Simulation summary

PBE run on rhombohedral In4NPAs2 [R3m, no. 160], uniaxially strained by -4.5% along [0001], zero transverse strain finished: mean distance to the nearest neighbour = 2.436 Å, shortest distance from N to its first shell of neighbours = 2.155 Å, longest distance from N to its first shell of neighbours = 2.426 Å
PBEsol run on cubic Sn2Au [Fm-3m, no. 225], lattice fixed to that of AuAl2 finished: mean distance to the nearest neighbour = 2.603 Å, mean distance from the Sn site to its 4 nearest neighbours = 2.603 Å